DFT results

With PBE0-D3(BJ)//ωB97X-D3(BJ), we obtain for the gas-phase ion-pair formation e⁻ + SeH(SMe) → Se(SMe)⁺ + H⁻ + e⁻ (remark: not checked against measurements) a 0 K thermochemical threshold energy of 10.60 eV.
With PBE0-D3(BJ)//ωB97X-D3(BJ), we obtain for the gas-phase dissociative ionization e⁻ + EtCOOH → C2H5 + HOCO⁺ + 2 e⁻ (parent molecule: propionic acid) a 0 K thermochemical threshold energy of 11.99 eV.
With ωB97M-V//ωB97X-D3(BJ), we obtain for the gas-phase dissociative ionization e⁻ + HfBr(NMe2)3 → HfBr(NMe2)2 + NMe2⁺ + 2 e⁻ (remark: not checked against measurements; a ground state's spin is unsure; the ion is taken intact, though it has a lower isomer) a 0 K thermochemical threshold energy of 13.07 eV.
Calculations on the gas-phase ion-pair formation e⁻ + LaBr → La⁺ + Br⁻ + e⁻ with B2GP-PLYP-D3(BJ)//ωB97X-D3(BJ) (remark: not checked against measurements; a ground state's spin is unsure; an atom's spin-orbit lowering may be too small) yield a 0 K thermochemical threshold energy of 6.96 eV.
With ωB97M-V//ωB97X-D3(BJ), we obtain for the gas-phase dissociative ionization e⁻ + VCl3(OEt) → VCl2(OEt) + Cl⁺ + 2 e⁻ (remark: not checked against measurements) a 0 K thermochemical threshold energy of 15.96 eV.
With B2GP-PLYP-D3(BJ)//ωB97X-D3(BJ), we obtain for the gas-phase electron–CoF(CO)3 collision process yielding the Co(CO)3⁺ fragment ion, a neutral F atom and 2 free electrons (remark: not checked against measurements; a ground state's spin is unsure; spin-contaminated) a 0 K thermochemical threshold energy of 11.21 eV.
Calculations on dissociative ionization of gaseous Si(OH)2 to Si(OH)⁺ + OH + 2e⁻ by electron impact with B2GP-PLYP-D3(BJ)//ωB97X-D3(BJ) (remark: not checked against measurements) yield a 0 K thermochemical threshold energy of 11.90 eV.
Calculations on the gas-phase dissociative electron attachment e⁻ + Al(vinyl)Cl2 → Al(vinyl)Cl⁻ + Cl with PBE0-D3(BJ)//ωB97X-D3(BJ) (remark: not checked against measurements) yield a 0 K thermochemical threshold energy of 3.43 eV.
Calculations on dissociative electron ionisation of isolated Mo(PF3)2 (products: Mo(PF3), PF3⁺, 2 e⁻) with ωB97M-V//ωB97X-D3(BJ) (remark: not checked against measurements; a ground state's spin is unsure) yield a 0 K thermochemical threshold energy of 12.88 eV.
Calculations on the gas-phase dissociative ionization e⁻ + ZnMe(CF3) → ZnMe⁺ + CF3 + 2 e⁻ with CCSD(T)//ωB97X-D3(BJ) (remark: not checked against measurements) yield a 0 K thermochemical threshold energy of 10.60 eV.
With CCSD(T)//ωB97X-D3(BJ), we obtain for the process WSF4(g) + e⁻ → WSF3(g) + F⁺(g) + 2e⁻ (remark: not checked against measurements) a 0 K thermochemical threshold energy of 22.72 eV.
Calculations on the gas-phase ion-pair formation e⁻ + Ru(chd)(CO)2 → Ru(chd)(CO)⁻ + CO⁺ + e⁻ (chd: 1,3-cyclohexadiene) with PBE0-D3(BJ)//ωB97X-D3(BJ) (remark: not checked against measurements) yield a 0 K thermochemical threshold energy of 15.17 eV.
Calculations on the process RuH2F2(g) + e⁻ → RuH2F⁺(g, rearranged) + F(g) + 2e⁻ with ωB97M-V//ωB97X-D3(BJ) (remark: not checked against measurements) yield a 0 K thermochemical threshold energy of 13.07 eV.
With ωB97M-V//ωB97X-D3(BJ), we obtain for the reaction RuF2Cl2(g) + e⁻ → RuF2Cl⁺(g) + Cl⁻(g) + e⁻ (remark: not checked against measurements; a ground state's spin is unsure) a 0 K thermochemical threshold energy of 8.94 eV.
Calculations on the gas-phase dissociative electron attachment e⁻ + In(allyl)2 → In(allyl) + allyl⁻ with CCSD(T)//ωB97X-D3(BJ) (remark: not checked against measurements; a structure keeps a stray imaginary mode) yield a 0 K thermochemical threshold energy of -0.16 eV.
With CCSD(T)//ωB97X-D3(BJ), we obtain for dissociative electron ionisation of isolated MnCl(CO) (products: MnCl, CO⁺, 2 e⁻) (remark: not checked against measurements; spin-contaminated) a 0 K thermochemical threshold energy of 14.38 eV.
Calculations on the gas-phase dissociative ionization e⁻ + GaCl(OEt) → Ga(OEt)⁺ + Cl + 2 e⁻ with PBE0-D3(BJ)//ωB97X-D3(BJ) (remark: not checked against measurements) yield a 0 K thermochemical threshold energy of 10.95 eV.
With ωB97M-V//ωB97X-D3(BJ), we obtain for the process SiCl2(NH2)2(g) + e⁻ → SiCl(NH2)2(g) + Cl⁺(g) + 2e⁻ (remark: not checked against measurements) a 0 K thermochemical threshold energy of 18.02 eV.
Calculations on the TeF + F⁻ channel of DEA to gaseous TeF2 with CCSD(T)//ωB97X-D3(BJ) (remark: not checked against measurements) yield a 0 K thermochemical threshold energy of 0.36 eV.
With ωB97M-V//ωB97X-D3(BJ), we obtain for the gas-phase ion-pair formation e⁻ + SiEtF3 → SiEtF2⁺ + F⁻ + e⁻ (remark: not checked against measurements) a 0 K thermochemical threshold energy of 11.09 eV.
Calculations on the gas-phase dissociative ionization e⁻ + tmeda → (CH3)2NCH2CH2⁺ (rearranged) + NMe2 + 2 e⁻ (parent molecule: tetramethylethylenediamine) with r2SCAN-D4//ωB97X-D3(BJ) yield a 0 K thermochemical threshold energy of 7.67 eV.
Calculations on the gas-phase dissociative ionization e⁻ + RuOCl2 → RuOCl⁺ + Cl + 2 e⁻ with CCSD(T)//ωB97X-D3(BJ) (remark: not checked against measurements; some of this molecule's thresholds have a large triples correction; a ground state's spin is unsure; spin-contaminated) yield a 0 K thermochemical threshold energy of 12.54 eV.
Calculations on dissociative attachment of a free electron to an isolated ZnO molecule producing Zn and O⁻ with ωB97M-V//ωB97X-D3(BJ) (remark: not checked against measurements; spin-contaminated; the neutral has a lower form) yield a 0 K thermochemical threshold energy of -0.36 eV.
With PBE0-D3(BJ)//ωB97X-D3(BJ), we obtain for the gas-phase ion-pair formation e⁻ + BMe2(OSiMe3) → BMe(OSiMe3)⁺ + CH3⁻ + e⁻ (remark: not checked against measurements) a 0 K thermochemical threshold energy of 9.38 eV.